Computed values

When a Zn atom (bonded to 5 O; 3.17 Å from the defect) at an O vacancy (charge +2; the missing O was bonded to 2 In, 1 Ga and 1 Zn; nearest metals Zn at 2.0 Å, In at 2.4 Å, Ga at 2.6 Å, In at 2.8 Å and Zn at 3.2 Å) in InGaZnO4 quenched into the amorphous state at 3 K ps⁻¹ is calculated with LAK on r2SCAN geometries (remark: such values missed their lab check; a learned potential made the glass), the zinc-67 quadrupolar coupling C_Q is -19.4 MHz.